First-principles data

According to r²SCAN, a freestanding [111]-oriented nanowire, 0.96 nm in diameter, of AlOs (Pm-3m) (28 atoms/cell, cell formula Al14Os14, 300 K, I ∥ wire axis) (remark: not checked against measurements; magnetic here, unlike the bulk, perhaps spuriously; functionals differ widely on its moments) has a ballistic conductance (Fermi level shifted by -0.2 eV) of 5.90 G₀, a ballistic conductance (Fermi level shifted by -0.1 eV) of 6.50 G₀, a ballistic conductance (Fermi level shifted by +0.1 eV) of 6.52 G₀ and a ballistic conductance (Fermi level shifted by +0.2 eV) of 5.39 G₀.

According to r²SCAN, a freestanding [110]-oriented nanowire, 0.48 nm in diameter, of Al3Zr (zirconium trialuminide) (I4/mmm) (D023, Al4Zr2 per 6-atom repeat, 300 K, conduction along the wire) (remark: not checked against measurements; magnetic here, unlike the bulk, perhaps spuriously; a lower magnetic state may have been missed) has a ballistic conductance of 1.03 G₀, a ballistic conductance per cross-sectional area of 0.436 ×10¹⁵ S/m², a ratio to the bulk's ballistic conductance per area of 1.02, a ratio to the bulk's conductivity (at the same constant relaxation time) of 0.531 and a share of the ballistic conductance in the majority spin channel of 51 %.

At the PBEsol on rescaled r2SCAN geometries level, a freestanding [0001]-oriented nanowire, 0.81 nm in diameter, of Al3Pt2 (P-3m1) (17 atoms/cell, cell formula Al10Pt7, 300 K, I ∥ wire axis) (remark: not checked against measurements) shows a ballistic conductance of 4.82 G₀, a ballistic conductance per cross-sectional area of 0.717 ×10¹⁵ S/m², a ratio to the bulk's ballistic conductance per area of 2.17 and a ratio to the bulk's conductivity (at the same constant relaxation time) of 1.36.

At the PBEsol on rescaled r2SCAN geometries level, a freestanding [100]-oriented nanowire, 1.09 nm in diameter, of Pt2Si (diplatinum silicide) (I4/mmm) (24 atoms/cell, cell formula Pt16Si8, 300 K, I ∥ wire axis) (remark: not checked against measurements) shows a ballistic conductance (Fermi level shifted by -0.2 eV) of 6.96 G₀, a ballistic conductance (Fermi level shifted by -0.1 eV) of 7.50 G₀, a ballistic conductance (Fermi level shifted by +0.1 eV) of 5.84 G₀ and a ballistic conductance (Fermi level shifted by +0.2 eV) of 5.02 G₀.

At the r²SCAN level, a freestanding [001]-oriented nanowire, 0.43 nm in diameter, of TiSi2 (titanium disilicide) (Fddd) (axes chosen so that a < b < c, 9-atom Ti3Si6 repeat unit, axial transport at 300 K) (remark: not checked against measurements; partly reconstructed from the ideal cut; magnetic here, unlike the bulk, perhaps spuriously; another spin state competes; gapped, so only thermal carriers conduct and the value is very unsure) shows a ballistic conductance of 0.0077 G₀, a ballistic conductance per cross-sectional area of 0.0040 ×10¹⁵ S/m², a ratio to the bulk's ballistic conductance per area of 0.0075 and a ratio to the bulk's conductivity (at the same constant relaxation time) of 0.0020.

According to RPBE on rescaled r2SCAN geometries, a freestanding [10-10]-oriented nanowire, 0.74 nm in diameter, of Al3Pd2 (P-3m1) (20 atoms/cell, cell formula Al12Pd8, 300 K, I ∥ wire axis) (remark: not checked against measurements; partly reconstructed from the ideal cut; a lower structure may have been missed; very sensitive to the Fermi level) has a ballistic conductance (Fermi level shifted by -0.2 eV) of 1.15 G₀, a ballistic conductance (Fermi level shifted by -0.1 eV) of 1.14 G₀, a ballistic conductance (Fermi level shifted by +0.1 eV) of 3.39 G₀ and a ballistic conductance (Fermi level shifted by +0.2 eV) of 1.99 G₀.

At the r²SCAN level, a freestanding [0001]-oriented nanowire, 0.48 nm in diameter, of NbSi2 (niobium disilicide) (P6222) (8 atoms/cell, cell formula Nb3Si5, 300 K, I ∥ wire axis) (remark: not checked against measurements; partly reconstructed from the ideal cut; another spin state competes) shows a ballistic conductance of 1.01 G₀, a ballistic conductance per cross-sectional area of 0.439 ×10¹⁵ S/m², a ratio to the bulk's ballistic conductance per area of 1.30 and a ratio to the bulk's conductivity (at the same constant relaxation time) of 0.813.